Q: What does B3LYP-D4/C-PCM with no outer waters give for the uncharged aqueous species [Zn(CH2N5)2(H2O)4] (octahedral, singlet, ligand bound by 2 ring N; ligand, in any protonation state: 5-aminotetrazolate)?
A: The shortest bond length from Zn to the ligand's ring N is 2.074 Å, the longest bond length from Zn to the ligand's ring N is 2.079 Å, the shortest bond length from Zn to water is 2.183 Å and the longest bond length from Zn to water is 2.217 Å.